DFT results

crystal	system	theory	remark	mean Br-Al ICOHP for added bromine bonded to 1 Al [eV]	ICOBI_avg (Br–Al) for added Br with 1 Br–Al bonds
partially Br-exchanged AlN(10-10) (1.1 NH2 per nm² replaced by Br), originally with one NH2 on each top Al and one H on each top N	0.93 nm² cell	r2SCAN+rVV10	from a provisional projection	-5.98	0.76